DFT results

compound	case	functional	remark	result
N on O's site near the interface of amorphous SiO2 on amorphous InGaZnO4	1.3 Å into the amorphous InGaZnO4 from interface 1	HISS	one site in one model; one charge is only metastable; the glass itself may hold the carrier; includes a wider rearrangement of the stack; an unsure charge correction; its depth differs with its charge; the same calculation in HSE06 missed its lab check	+2/+1 trap level above the valence band edge of amorphous InGaZnO₄ 3.83 eV
V_O with 2 N substituting for 2 adjacent O, near the amorphous Al₂O₃/amorphous InGaZnO₄ interface	in the amorphous Al₂O₃, 5.1 Å away from interface 1	TASK	one site in one model; the glass itself may hold the carrier; the defect moves or rebonds away from this site; includes a wider rearrangement of the stack; an unsure charge correction; the same calculation in HSE06 missed its lab check	+5/+3 trap level above the valence band edge of amorphous InGaZnO₄ 0.39 eV